Calculated properties

formula & space group & system & functional & remark & result \\
\hline
gaseous GeCl2(OMe)⁻ & - & singlet, anion of: dichloro(methoxo)germanium & ωB97X-D3(BJ) & - & distance between the central Ge atom and a coordinating Cl atom 2.336 Å; distance between Ge and O 1.825 Å; Cl–Ge–Cl angle 96 deg; bond angle ∠(Cl–Ge–O) 97 deg \\
wurtzite GaN & P63mc & interstitial Fe, charge +2, spin 2, about Cs symmetry, nucleus: Fe with 3 N at 1.93 to 2.08 Å and 6 Ga at 2.31 to 2.60 Å, part of the defect and with the most spin & DFT-HSE06 & transition-metal guests' couplings missed their lab check; the orbital term is left out, and may be large & ⁵⁷Fe hyperfine coupling constant A$_1$ (principal values A$_1$, A$_2$, A$_3$ in order of increasing magnitude) -4.98 MHz; ⁵⁷Fe hyperfine principal value of intermediate magnitude -18.1 MHz; largest-magnitude principal value of the ⁵⁷Fe hyperfine tensor -22.8 MHz; core-polarization contribution to the ⁵⁷Fe isotropic hyperfine coupling constant -27.9 MHz \\
SiO$_2$(101) (α-cristobalite, 4.9 single silanols/nm²) & - & band of the Si-O stretch of O bonded to Ga and Si (one mode per cell) at the reacting site after the step O-H* + GaMe3 → O-GaMe2* + CH4, A$_{cell}$ = 1.6 nm² & DFT-PBEsol & not checked against measurements; the product may have lower forms & integrated IR absorption intensity per cell, polarised along the surface normal 150 km/mol \\
monoclinic zirconia & - & complex formed by hydrogen at an interstitial site and fluorine at an interstitial site, -1 charge state, S = 1/2, symmetry close to C1 & DFT-HSE06 & this charge is never the stable one & combined contribution of all fluorine atoms to the net spin magnetisation 0.00 electrons; combined contribution of all hydrogen atoms to the net spin magnetisation 0.01 electrons; combined contribution of all oxygen atoms to the net spin magnetisation 0.28 electrons; combined contribution of all zirconium atoms to the net spin magnetisation 0.70 electrons \\
the reaction Al(CH3)I2* → Al(CH3)I* + I* on Mo(111) & - & - & rev-vdW-DF2 & - & aluminum-iodine distance in the activated complex (bond being broken) 3.75 Å; imaginary frequency of the transition state (magnitude, rigid slab) 28 1/cm; q$_{ads}$(TS), net Bader charge -0.40 e; zero-point energy correction to the forward activation energy 0.00 eV \\
bilayer model 2 of a-SiO$_2$ on top of a-InGaZnO$_4$ & - & model's 8 In atoms bonded to six O in the amorphous InGaZnO4 in a stack & PBEsol on HSE06 geometries & atoms' shifts narrowly missed their lab check; one small model of the interface & average initial-state In 3d core-level shift relative to the mean binding energy inside the amorphous InGaZnO$_4$ -0.10 eV; lowest initial-state contribution to the indium 3d chemical shift from the mean peak position inside the amorphous InGaZnO$_4$ -0.42 eV; maximum In 3d binding-energy shift in the initial-state approximation, referenced to the mean in the amorphous InGaZnO$_4$ interior 0.38 eV \\
S_Al substitutional defect at the coincidence-site interface of Al$_3$Sc(111) and TiN(111), the latter N-terminated & - & area per solute 0.87 nm², supercell with 1:4 surface cells, rotation angle 0°, in-plane strains in TiN of -3.4% and -3.4% & RPBE & the same calculation in r2SCAN missed its lab check; an idealized interface, with no sites tried inside the TiN; the conductor would break within itself first & Rice-Wang strengthening energy per solute atom (positive = strengthening, negative = embrittling), solute remaining on the TiN surface 1.48 eV \\
the reaction CH2OH* → CH2* + OH* on Al-terminated Al3Ti(110) & - & - & rev-vdW-DF2 & - & carbon-oxygen distance in the activated complex (bond being broken) 1.89 Å; imaginary frequency of the transition state (magnitude, rigid slab) 400 1/cm; q$_{ads}$(TS), net Bader charge -1.35 e; zero-point energy correction to the forward activation energy -0.10 eV \\